First-principles data

- a-InGaZnO4 at a low density of 5.24 g/cm³, Zn atom (neighbours O at 1.92, 1.92 and 1.96 Å; nearest metal Ga at 2.66 Å; 2.22 Å from the defect) at an O vacancy holding one H (charge 0; as H on metal; the missing O was bonded to 2 In and 2 Zn; nearest metals In at 2.0 Å, Zn at 2.2 Å, Zn at 2.2 Å, In at 2.2 Å and Ga at 2.7 Å): DFT-r2SCAN (remark: not checked against measurements; a learned potential made the glass; it may ionize in a larger cell; the isotropic part lacks core polarization; this form is never the stable one in HSE06) ⁶⁷Zn Fermi contact coupling constant 157 MHz, smallest-magnitude principal component of the zinc-67 hyperfine interaction 143 MHz, ⁶⁷Zn hyperfine principal value (intermediate in magnitude) 155 MHz, principal value of A(⁶⁷Zn) with the largest magnitude 174 MHz
- non-crystalline Ga-Zn oxide of metal composition Ga:Zn = 2:1, Zn atom (neighbours O at 1.89, 1.93 and 1.96 Å; nearest metal Zn at 2.90 Å; 2.07 Å from the defect) at an O vacancy (charge +1; the missing O was bonded to 2 Ga and 1 Zn; nearest metals Ga at 1.7 Å, Ga at 1.7 Å, Zn at 2.1 Å, Zn at 3.6 Å and Zn at 3.8 Å): DFT-r2SCAN (remark: not checked against measurements; a learned potential made the glass; the isotropic part lacks core polarization; this form is never the stable one in HSE06) ⁶⁷Zn Fermi contact coupling constant -6.0 MHz, smallest-magnitude principal component of the zinc-67 hyperfine interaction 0.1 MHz, ⁶⁷Zn hyperfine principal value (intermediate in magnitude) -8.1 MHz, principal value of A(⁶⁷Zn) with the largest magnitude -10.1 MHz
- non-crystalline Ga-Zn oxide of metal composition Ga:Zn = 1:1, Zn atom (neighbours O at 1.95, 1.98, 1.98 and 2.13 Å; nearest metal Zn at 2.66 Å; 4.02 Å from the defect) at an O vacancy holding one H (charge 0; as H on metal; the missing O was bonded to 1 Ga and 3 Zn; nearest metals Zn at 1.9 Å, Zn at 2.1 Å, Ga at 2.1 Å, Zn at 3.0 Å and Ga at 3.3 Å): LAK on r²SCAN geometries (remark: not checked against measurements; a learned potential made the glass; the structure isn't a minimum in HSE06; it may ionize in a larger cell; the isotropic part lacks core polarization; this form is never the stable one in HSE06) ⁶⁷Zn Fermi contact coupling constant 73.8 MHz, smallest-magnitude principal component of the zinc-67 hyperfine interaction 70.0 MHz, ⁶⁷Zn hyperfine principal value (intermediate in magnitude) 71.6 MHz, principal value of A(⁶⁷Zn) with the largest magnitude 79.8 MHz